Calculated properties

Within PBEsol, Ca3 Ge4 Zn2 in C2/m, #12 is found to have a formation energy of -0.53 eV/atom.
DyAlO3 perovskite was studied in PBEsol, where its formation energy equals -3.33 eV/atom. Experiment gives DyAlO3 (Pnma) a formation enthalpy of -1794.6 kJ/mol (perovskite, 298 K).
Within PET-OMat-S (machine-learned potential), Br1 Cl3 Cs1 H2 Rb1 in C2, #5 is found to have a formation energy of -1.37 eV/atom.
Within MACE-MPA-0 (machine-learned potential), Lu1 O4 Y1 in Cm, #8 is found to have a formation energy of -3.16 eV/atom.
Al3 In2 Rh1 Y3 in P-62m, #189 was studied in PBEsol, where its formation energy equals -0.68 eV/atom.
orthorhombic FeS2 was studied in LDA (remark: doubtful: it includes the strain energy of another functional's geometry), where its formation energy equals -0.88 eV/atom. Experimentally, it has a formation enthalpy of -169.4 kJ/mol (marcasite, 298 K).
Ag1 Cl6 Cu1 Na4 in Cmmm, #65 was studied in PBEsol, where its formation energy equals -1.32 eV/atom.
Within r2SCAN+D3(BJ), a 2D slab of Pd1 Pt2 Se6 in P-31m, #162 (1L) is found to have a formation energy of -0.29 eV/atom.